Simulation summary

compound & symmetry & case & method & remark & result \\
\hline
Mn2FeCo & Pmmm & +1% biaxial strain in the (001) plane & DFT (LDA) & - & longest distance from Fe to its first shell of neighbours 2.780 Å; strain normal to the (001) plane -0.752 % \\
Fe2CoPd2Ni & Amm2 & - & DFT (PBE) & - & longest distance from Fe to its first shell of neighbours 2.686 Å \\
Fe3NiB2 & Fmm2 & -2% biaxial strain in the (001) plane & DFT (LDA) & - & longest distance from Fe to its first shell of neighbours 2.697 Å; strain normal to the (001) plane 2.235 % \\
Mn$_2$FeNi$_3$ & Pmmm & -2% strain applied along the [100] axis & DFT (PBEsol) & - & longest distance from Fe to its first shell of neighbours 2.483 Å \\
beta-FeB & - & - & DFT (PBE) & - & longest distance from Fe to its first shell of neighbours 2.162 Å \\
NiFe & Cm & (001) plane strained biaxially by +2% & DFT (PBE) & - & longest distance from Fe to its first shell of neighbours 2.625 Å; strain normal to the (001) plane -2.202 % \\
orthorhombic FeS$_2$ & - & -0.8% strain applied along the [001] axis & DFT (LDA) & - & longest distance from Fe to its first shell of neighbours 2.193 Å; mean transverse strain 0.196 % \\
FeCo$_2$Ga & Cmmm & (001) plane strained biaxially by +2% & DFT (PBEsol) & - & longest distance from Fe to its first shell of neighbours 2.466 Å; strain normal to the (001) plane -2.471 % \\
Fe$_3$Co$_2$Ni & Cmmm & (001) plane strained biaxially by -2% & DFT (PBE) & - & longest distance from Fe to its first shell of neighbours 3.119 Å; strain normal to the (001) plane 3.377 % \\
FeSn$_2$ & Fmmm & +2% strain applied along the [001] axis & DFT (PBEsol) & - & longest distance from Fe to its first shell of neighbours 2.782 Å; mean transverse strain -0.340 % \\
Fe$_3$PtPdNi & Amm2 & +1.6% strain applied along the [100] axis & DFT (PBE) & - & longest distance from Fe to its first shell of neighbours 2.832 Å; mean transverse strain -0.422 % \\
goethite (HFeO2) & Pnma & - & DFT (PBE) & - & longest distance from Fe to its first shell of neighbours 2.151 Å \\
marcasite-type FeSe$_2$ & Pnnm & +3% strain applied along the [001] axis & DFT (PBE) & doubtful & longest distance from Fe to its first shell of neighbours 2.409 Å; mean transverse strain -0.637 % \\
Fe3PtNi2 & C2/m & +2% biaxial strain in the (001) plane & DFT (PBE) & - & longest distance from Fe to its first shell of neighbours 2.658 Å; strain normal to the (001) plane -2.035 % \\
FeNbSe$_4$ & P2/m & at p = 3 GPa & rev-vdW-DF2 & - & longest distance from Fe to its first shell of neighbours 2.455 Å; change in volume -6.298 % \\
AgFeF$_4$ & Cmmm & -1.5% strain applied along the [100] axis & DFT (PBEsol) & - & longest distance from Fe to its first shell of neighbours 2.018 Å; mean transverse strain 0.520 % \\
ZrMo$_3$Fe$_3$Si$_6$ & Cmm2 & at p = 15 GPa & DFT (PBE) & not the ground state & longest distance from Fe to its first shell of neighbours 2.641 Å; change in volume -7.072 % \\
FeCo$_9$ & Amm2 & at p = 6 GPa & DFT (PBE) & - & longest distance from Fe to its first shell of neighbours 2.492 Å; change in volume -2.638 % \\
FeNi$_4$ & C2/m & +1.6% strain applied along the [100] axis & DFT (PBE) & - & longest distance from Fe to its first shell of neighbours 2.530 Å; mean transverse strain -0.380 % \\
FeCoAs$_2$ & Pmn2$_1$ & (001) plane strained biaxially by +2.4% & DFT (PBEsol) & - & longest distance from Fe to its first shell of neighbours 2.857 Å; strain normal to the (001) plane -2.073 % \\
Fe$_5$Ni$_3$ & Cmmm & (100) plane strained biaxially by -2.4% & DFT (LDA) & - & longest distance from Fe to its first shell of neighbours 2.493 Å; strain normal to the (100) plane 1.484 % \\
FeCo$_2$Pt & Pmm2 & - & DFT (PBEsol) & - & longest distance from Fe to its first shell of neighbours 2.648 Å \\
AuFeTe$_2$ & Cm & +1.5% strain applied along the [100] axis & DFT (PBEsol) & - & longest distance from Fe to its first shell of neighbours 2.552 Å; mean transverse strain -0.615 % \\
MnFePd$_3$Co$_3$ & P2/m & (010) plane strained biaxially by +4.5% & DFT (PBEsol) & - & longest distance from Fe to its first shell of neighbours 2.743 Å; strain normal to the (010) plane -6.029 % \\
Fe$_4$Se$_3$Te & Pmm2 & - & DFT (PBEsol) & - & longest distance from Fe to its first shell of neighbours 2.588 Å \\
La$_4$FeCuO$_8$ & Cmmm & (010) plane strained biaxially by -1.6% & DFT (PBEsol) & - & longest distance from Fe to its first shell of neighbours 1.866 Å; strain normal to the (010) plane 1.204 % \\
β-FeP$_4$ & - & (001) plane strained biaxially by -1.5% & DFT (PBEsol) & - & longest distance from Fe to its first shell of neighbours 2.292 Å; strain normal to the (001) plane 0.459 % \\
MnFePtNi & Pmmm & +3% strain applied along the [100] axis & DFT (PBE) & - & longest distance from Fe to its first shell of neighbours 2.659 Å; mean transverse strain -1.270 % \\
FeCo$_3$ & Cmmm & - & DFT (PBEsol) & - & longest distance from Fe to its first shell of neighbours 2.481 Å \\
FeSb & Cmcm & (001) plane strained biaxially by -0.5% & DFT (PBEsol) & - & longest distance from Fe to its first shell of neighbours 2.590 Å; strain normal to the (001) plane 0.374 % \\
MnFe$_3$ & C2/m & +1.5% strain applied along the [001] axis & DFT (PBE) & - & longest distance from Fe to its first shell of neighbours 2.539 Å; mean transverse strain -0.244 % \\
Fe$_3$CoNi$_8$ & Pmmm & (100) plane strained biaxially by -0.75% & DFT (PBEsol) & - & longest distance from Fe to its first shell of neighbours 2.471 Å; strain normal to the (100) plane 0.862 % \\